LAK ΔSCF on r2SCAN geometries gives an In atom (neighbours O at 2.05, 2.07 and 2.10 Å; H at 1.75 Å; nearest metal In at 3.40 Å; 1.75 Å from the defect) at interstitial H (charge -1; as H on metal; nearest metals In at 1.7 Å, In at 2.2 Å, In at 2.6 Å, In at 2.8 Å and In at 2.9 Å) in In2O3 with an amorphous structure (remark: not checked against measurements; a learned potential made the glass; usually not the lowest form at this charge; without the cell's charged background, about 0.2 eV higher per unit of positive charge) a ΔE_B(In 3d) with respect to the pristine-film In average of 0.07 eV.

HSE06 ΔSCF on r2SCAN geometries gives an In atom (neighbours O at 2.05, 2.08, 2.12, 2.19 and 2.26 Å; nearest metal Zn at 3.04 Å; 2.79 Å from the defect) at an O vacancy (charge +2; the missing O was bonded to 2 In and 1 Ga; nearest metals In at 2.3 Å, Ga at 2.7 Å, In at 2.8 Å, Ga at 3.1 Å and Ga at 3.3 Å) in amorphous In-Ga-Zn oxide (In:Ga:Zn = 1:4:1) (remark: not checked against measurements; a learned potential made the glass; without the cell's charged background, about 0.2 eV higher per unit of positive charge) a ΔE_B(In 3d) with respect to the pristine-film In average of -0.08 eV.